β-MgAgSb / r2SCAN meta-GGA / share of sunlight that a flat surface absorbs: 55 % / plasmonic quality −ε1/ε2 at 633 nm: 0.00 / reflectance at 633 nm: 49 % / transmittance of daylight through a film 10 nm thick: 21 % / contrast of the reflectance between polarisations at 633 nm: 16 points / mean ε2 of the transitions between bands from 800 to 2500 nm: 4.5
tetragonal SrTl2Sn in P4/mmm / r2SCAN meta-GGA / share of sunlight that a flat surface absorbs: 20 % / plasmonic quality −ε1/ε2 at 532 nm: 1.46 / reflectance at 532 nm: 77 % / transmittance of daylight through a film 10 nm thick: 27 % / contrast of the reflectance between polarisations at 532 nm: 3 points
ScTi2B2O2 in R-3m / r2SCAN+rVV10 / share of sunlight that a flat surface absorbs: 39 % / plasmonic quality −ε1/ε2 at 633 nm: 0.36 / reflectance at 633 nm: 55 % / contrast of the reflectance between polarisations at 633 nm: 9 points
hexagonal SrAlB4 in P6/mmm / r2SCAN meta-GGA / share of sunlight that a flat surface absorbs: 51 % / plasmonic quality −ε1/ε2 at 532 nm: 0.00 / reflectance at 532 nm: 42 % / transmittance of daylight through a film 10 nm thick: 40 % / contrast of the reflectance between polarisations at 532 nm: 18 points